DFT results

HfTiAs (space group Pnma) by r2SCAN meta-GGA → bandgap calculated with spin–orbit coupling (SOC) 0.00 eV
KInH (space group R-3m) by HSE06 hybrid DFT → bandgap calculated with spin–orbit coupling (SOC) 0.00 eV
HfZn3 (space group Cmcm) by r2SCAN meta-GGA → bandgap calculated with spin–orbit coupling (SOC) 0.00 eV
La4SbTeSe2 (space group Imma) by HSE06 hybrid DFT → bandgap calculated with spin–orbit coupling (SOC) 0.00 eV
Hf2PtAu6 (space group C2/m) by r2SCAN meta-GGA → bandgap calculated with spin–orbit coupling (SOC) 0.00 eV
Nb2PtS5 (space group C2/m) by r2SCAN meta-GGA → bandgap calculated with spin–orbit coupling (SOC) 0.00 eV
AgMgSnSe4 (space group Imma) by HSE06 hybrid DFT → bandgap calculated with spin–orbit coupling (SOC) 0.00 eV
Sr3In2Sn4 (space group C2/m) by r2SCAN meta-GGA → bandgap calculated with spin–orbit coupling (SOC) 0.00 eV
Co4Ir3 (space group P-1) by r2SCAN meta-GGA → bandgap calculated with spin–orbit coupling (SOC) 0.00 eV
RuIrGaSi (space group F-43m) by r2SCAN meta-GGA → bandgap calculated with spin–orbit coupling (SOC) 0.00 eV
YPd7Sn2 (space group I4/mmm) by r2SCAN meta-GGA → bandgap calculated with spin–orbit coupling (SOC) 0.00 eV
Y6ZnSb2 (space group P-62m) by r²SCAN+rVV10 → bandgap calculated with spin–orbit coupling (SOC) 0.00 eV
TaMoTe4 (space group Pmn21) by HSE06 hybrid DFT → bandgap calculated with spin–orbit coupling (SOC) 0.00 eV
HfZr3Rh2 (space group P4mm) by r2SCAN meta-GGA → bandgap calculated with spin–orbit coupling (SOC) 0.00 eV
PdPt2Bi2 (space group R-3m) by HSE06 hybrid DFT → bandgap calculated with spin–orbit coupling (SOC) 0.00 eV
SrCaAuN (space group Cmcm) by HSE06 hybrid DFT → bandgap calculated with spin–orbit coupling (SOC) 0.09 eV